Calculated properties

PBEsol predicts that Cl diffusion along the (11-22)[1-100] symmetric tilt grain boundary in hcp Ru (remark: the same calculation in r2SCAN missed its lab check) has a migration barrier of the pair of substitutional Cl and a vacancy on Ru sites (along [1-100]) of 2.96 eV, a migration barrier of the pair of substitutional Cl and a vacancy on Ru sites (along [11-2-3]) of 2.16 eV, a migration barrier of the Cl interstitial or interstitialcy (along [1-100]) of 2.37 eV and a migration barrier of the Cl interstitial or interstitialcy (along [11-2-3]) of 1.60 eV.